## rhombohedral La2MgO6Sn (R-3, rhombohedral)
r2SCAN meta-GGA results
atomic volume: 12.9 A^3/atom